As3GaIn2 [P3m1, no. 156] by HSEsol -> computed band gap 0.35 eV
Cu2IN2Sc [P-6m2, no. 187] by rev-vdW-DF2 -> electronic density of states near the Fermi level (within about 0.4 eV) 0.747 states/eV per atom
CGeSi2 [R3m, no. 160], point defect P_C, 1-in-7 replacement by rev-vdW-DF2 -> electronic density of states near the Fermi level (within about 0.4 eV) 0.186 states/eV per atom
GaIn (1 1 0) surface [Pm-3m, no. 221], 12.5 Å slab by DFT (r2SCAN) -> E_surf 0.40 J m⁻²
ZnGeN2 [R3m], (11-20) surface, 8.0 Å film by DFT (PBEsol) -> E_surf 1.31 J m⁻²
CdO2Zn [P3m1, no. 156], point defect Ga_Zn, -0.75% biaxial strain in the (0001) plane (indexed on the ordered cell), 1 in 9 by DFT (PBEsol) -> substitutional energy -1.18 eV
GaIn2P3 [Imm2, no. 44] by PBE+D3(BJ) (remark: doubtful: it includes the strain energy of another functional's geometry) -> E_f -0.23 eV/atom
MoPt2-type Ni2V (1 1 0) surface, 10.2 Å slab by DFT (PBE) -> electronic density of states near the Fermi level (within about 0.2 eV) 0.919 states/eV per atom
As12Fe2Ir2La [C2/m, no. 12] by PET-OMat-S (machine-learned potential) -> incompressibility 120 GPa
MgZnO2 [P3m1] by vdW-DF2 -> volume per atom 12.9 A^3/atom
AuPd (11-20) surface [R-3m, no. 166], 8.5 Å slab by PET-OMAD-S (machine-learned potential) -> E_surf 1.61 J m⁻²
Al3GaP4 [P-43m] by SCAN -> volume per atom 20.5 A^3/atom
CGeSi4 [Pm, no. 6], point defect Sb_Si (site 7 of 8), 1-in-24 replacement by MACE-MPA-0 (machine-learned potential) -> substitutional energy -0.50 eV
MoNbO10VW [Pmm2, no. 25] by LAK -> electronic density of states near the Fermi level (within about 0.4 eV) 0.163 states/eV per atom, electron spin polarization in an energy window around E_F -16.34 %, largest local spin magnetic moment μ_spin 0.946 μB, ΔH_mix relative to WV2MoO10 (P-4) and WNb2MoO10 (P-4) 3.255 meV/atom
Pb2SeSnTe2 [Imm2, no. 44] by revTPSS (remark: doubtful: the gap is so narrow that the bands may be inverted) -> direction-averaged hole mass m_h (harmonic mean) 0.095 m0
La4MgZn3 [Im-3m, no. 229] by DFT (PBE) -> ρ 5.822 g/cc, average nearest-neighbor distance 3.300 Å, unit-cell parameter a 7.621 Å, Zn–neighbour distance averaged over the 8 closest atoms 3.300 Å, Mg–neighbour distance averaged over the 8 closest atoms 3.300 Å
sodium niobium oxide (NaNbO3) [R3c, no. 161], (11-20) face, 11.0 Å slab by BLYP (remark: doubtful: it includes the strain energy of another functional's geometry) -> E_surf 0.71 J m⁻²
FeNi2 (0 0 1) surface [I4/mmm, no. 139], 10.6 Å slab by DFT (PBE) -> computed band gap 0.00 eV
titanium monosilicide (TiSi) [Cmmm, no. 65], (0 1 0) face, 12.4 Å slab by PW91 (remark: doubtful: it includes the strain energy of another functional's geometry) -> E_surf 1.06 J m⁻²
rock-salt rubidium chloride (0 0 1) surface, 16.4 Å slab by DFT (PBEsol) -> E_surf 0.12 J m⁻²
thallous oxide (Tl2O) [R-3m, no. 166], 2D form, 2-layer slab by rVV10 -> conduction-band effective mass 0.15 m0
BaAuAs [P63/mmc], Y substituting for Ba, 1 in 8 by DFT (PBEsol) -> unit-cell parameter a 4.517 Å, c-axis lattice parameter 8.834 Å, average bond length at the dopant site (12 nearest neighbors) 3.320 Å, ΔV/V (per-atom volumes) -3.123 %
InAlPAs [P3m1], (11-20) surface, 6.2 Å film by rev-vdW-DF2 -> EA 4.64 eV
B2 ScAg [Pm-3m], neutral Ag vacancy, 32-atom cell by revPBE -> electronic density of states near the Fermi level (within about 0.4 eV) 1.026 states/eV per atom